Formula & Symmetry & System & Theory & Remark & Result \\
\hline
ordered CdSe$_{0.125}$Te$_{0.875}$ & Pmm2 & - & DFT-r2SCAN & - & hole effective mass (harmonic mean over directions) 0.210 m₀; shear modulus (VRH average) 14.19 GPa; Hill-averaged Young's modulus 38.22 GPa; ν (Hill average) 0.346; v$_{L}$ (polycrystal) 3.270 km/s \\
ordered Zr$_{3}$Mo$_{0.5}$W$_{0.5}$N$_{6}$ & Cm & +1.5% uniaxial strain along [010] & DFT-r2SCAN & doubtful & hole effective mass (harmonic mean over directions) 1.530 m₀ \\
Bi$_{4}$P$_{2}$Se$_{3}$ & P$\bar{3}$m1 & - & DFT (LDA) & - & hole effective mass (harmonic mean over directions) 0.294 m₀ \\
InPO$_{4}$ & P6$_{2}$22 & - & DFT-HSE06 & doubtful & hole effective mass (harmonic mean over directions) 2.552 m₀ \\
LaAuO2 & P2/c & - & DFT-r2SCAN & - & hole effective mass (harmonic mean over directions) 0.479 m₀ \\
ordered Cd$_{0.75}$Hg$_{0.25}$Se$_{0.25}$Te$_{0.75}$ & P3m1 & - & MVS & - & hole effective mass (harmonic mean over directions) 0.335 m₀ \\
PbGe4O9 & C2 & +3.6% uniaxial strain along [100], other dimensions held & LAK & doubtful & hole effective mass (harmonic mean over directions) 2.873 m₀ \\
C$_{6}$H$_{2}$B$_{2}$F$_{2}$Se$_{4}$ & P$\bar{1}$ & - & r2SCAN+D3(BJ)-ATM & doubtful & hole effective mass (harmonic mean over directions) 1.915 m₀ \\
Rb$_{3}$AlF$_{6}$ & I4/mmm & - & vdW-DF-cx & doubtful & hole effective mass (harmonic mean over directions) 6.512 m₀ \\
SrAg$_{2}$GeS$_{3}$Se & P2$_{1}$ & - & DFT-PBEsol & doubtful: the gap is so narrow that the bands may be inverted & hole effective mass (harmonic mean over directions) 0.380 m₀ \\
LuSbO$_{4}$ & I4$_{1}$/amd & - & DFT-r2SCAN & doubtful & hole effective mass (harmonic mean over directions) 0.990 m₀ \\
ordered Mg$_{0.25}$Cd$_{0.5}$Hg$_{0.25}$S & I$\bar{4}$2m & -0.8% uniaxial strain along [100] & vdW-DF3-opt2 & - & hole effective mass (harmonic mean over directions) 0.348 m₀; strain energy per atom 0.124 meV per atom; σ (uniaxial, tension positive) -0.195 GPa \\